DFT results

At the r²SCAN-D4//ωB97X-D3(BJ) level, the gas-phase dissociative ionization e⁻ + NiCl2(cod) → NiCl2⁺ + cod + 2 e⁻ (cod: 1,5-cyclooctadiene) (remark: not checked against measurements; a ground state's spin is unsure) shows a thermochemical threshold at 0 K of 12.68 eV.
According to r²SCAN-D4//ωB97X-D3(BJ), the appearance of F⁺ from gaseous TaF2Cl3 under electron impact (co-products: TaFCl3 + 2 e⁻) (remark: not checked against measurements) has a thermochemical threshold at 0 K of 23.25 eV.
According to r²SCAN-D4//ωB97X-D3(BJ), e + SiCl(OH) → Cl + Si(OH)+ + 2e (dissociative ionization, gas phase) (remark: not checked against measurements) has a thermochemical threshold at 0 K of 11.43 eV.
At the PBE0-D3(BJ)//ωB97X-D3(BJ) level, the gas-phase dissociative electron attachment e⁻ + InMe(OiPr) → InMe⁻ + OiPr (remark: not checked against measurements) shows a thermochemical threshold at 0 K of 1.65 eV.
At the B2GP-PLYP-D3(BJ)//ωB97X-D3(BJ) level, the gas-phase ion-pair formation e⁻ + SiMe2(OtBu) → SiMe2⁻ + OtBu⁺ (rearranged) + e⁻ (remark: not checked against measurements) shows a thermochemical threshold at 0 K of 9.31 eV.
According to PBE0-D3(BJ)//ωB97X-D3(BJ), the gas-phase dissociative ionization e⁻ + RhCp(CO)(NMe3) → RhCp(CO) + NMe3⁺ + 2 e⁻ (remark: not checked against measurements; a ground state's spin is unsure) has a thermochemical threshold at 0 K of 8.97 eV.
According to B2GP-PLYP-D3(BJ)//ωB97X-D3(BJ), the gas-phase DEA channel Al(SiH3)2 + e⁻ → Al(SiH3) + SiH3⁻ (remark: not checked against measurements) has a thermochemical threshold at 0 K of 0.44 eV.
At the CCSD(T)//ωB97X-D3(BJ) level, the gas-phase dissociative electron attachment e⁻ + HfFCl3 → HfFCl2⁻ + Cl (remark: not checked against measurements) shows a thermochemical threshold at 0 K of 3.79 eV.
At the CCSD(T)//ωB97X-D3(BJ) level, the gas-phase dissociative electron attachment e⁻ + Sb(CF3)Cl2 → Sb(CF3)Cl⁻ + Cl (remark: not checked against measurements) shows a thermochemical threshold at 0 K of 1.14 eV.
According to B2GP-PLYP-D3(BJ)//ωB97X-D3(BJ), the gas-phase dissociative ionization e⁻ + Mg(NH2)(OiPr) → Mg(OiPr)⁺ (rearranged) + NH2 + 2 e⁻ (remark: not checked against measurements) has a thermochemical threshold at 0 K of 10.65 eV.
At the ωB97M-V//ωB97X-D3(BJ) level, the gas-phase dissociative ionization e⁻ + AlMe3(SMe2) → AlMe3⁺ + Me2S + 2 e⁻ (remark: not checked against measurements) shows a thermochemical threshold at 0 K of 9.60 eV.
At the B2GP-PLYP-D3(BJ)//ωB97X-D3(BJ) level, the gas-phase dissociative ionization e⁻ + Mg(iPr-amd) → Mg + iPr-amd⁺ (rearranged) + 2 e⁻ (iPr-amd: N,N'-diisopropylacetamidinato) (remark: not checked against measurements) shows a thermochemical threshold at 0 K of 8.06 eV.
At the CCSD(T)//ωB97X-D3(BJ) level, the gas-phase dissociative ionization e⁻ + SeH(NHMe) → SeH + NHMe⁺ (rearranged) + 2 e⁻ (remark: not checked against measurements) shows a thermochemical threshold at 0 K of 8.15 eV.
According to CCSD(T)//ωB97X-D3(BJ), the gas-phase dissociative ionization e⁻ + ReO(NMe2) → ReO⁺ + NMe2 + 2 e⁻ (remark: not checked against measurements; some of this molecule's thresholds have a large triples correction; a ground state's spin is unsure) has a thermochemical threshold at 0 K of 12.38 eV.
According to ωB97M-V//ωB97X-D3(BJ), the fragmentation of an isolated Si(SiCl3)Cl2 molecule into SiCl2⁻ and SiCl3 upon electron attachment (remark: not checked against measurements) has a thermochemical threshold at 0 K of 0.34 eV.
According to PBE0-D3(BJ)//ωB97X-D3(BJ), e + TaH2Cl → Cl + TaH2+ + 2e (dissociative ionization, gas phase) (remark: not checked against measurements) has a thermochemical threshold at 0 K of 12.65 eV.
At the CCSD(T)//ωB97X-D3(BJ) level, the gas-phase dissociative electron attachment e⁻ + TiCl(NMe2) → TiCl⁻ + NMe2 (remark: not checked against measurements) shows a thermochemical threshold at 0 K of 2.54 eV.
At the ωB97M-V//ωB97X-D3(BJ) level, the electron-induced heterolytic cleavage SiF2I → SiFI⁺ + F⁻ in the gas phase (remark: not checked against measurements) shows a thermochemical threshold at 0 K of 10.65 eV.
At the PBE0-D3(BJ)//ωB97X-D3(BJ) level, the gas-phase ion-pair formation e⁻ + BHMe2 → BHMe⁺ + CH3⁻ + e⁻ (remark: not checked against measurements) shows a thermochemical threshold at 0 K of 11.50 eV.
According to ωB97M-V//ωB97X-D3(BJ), the appearance of O⁺ from gaseous ReOF4 under electron impact (co-products: ReF4 + 2 e⁻) (remark: not checked against measurements) has a thermochemical threshold at 0 K of 19.84 eV.
At the CCSD(T)//ωB97X-D3(BJ) level, the gas-phase dissociative ionization e⁻ + AlH(NH2)2 → Al(NH2)2⁺ + H + 2 e⁻ (remark: not checked against measurements) shows a thermochemical threshold at 0 K of 10.38 eV.
According to r²SCAN-D4//ωB97X-D3(BJ), the appearance of Cl⁺ from gaseous HfCl4(NH3) under electron impact (co-products: HfCl3(NH3) + 2 e⁻) (remark: not checked against measurements) has a thermochemical threshold at 0 K of 18.20 eV.
At the B2GP-PLYP-D3(BJ)//ωB97X-D3(BJ) level, the gas-phase dissociative electron attachment e⁻ + Sn(NH2)3 → Sn(NH2)2⁻ + NH2 (remark: not checked against measurements) shows a thermochemical threshold at 0 K of 1.11 eV.
At the PBE0-D3(BJ)//ωB97X-D3(BJ) level, the electron-induced ion-pair dissociation of gaseous IrF(CO)3 into CO⁺ and IrF(CO)2⁻ (remark: not checked against measurements) shows a thermochemical threshold at 0 K of 13.61 eV.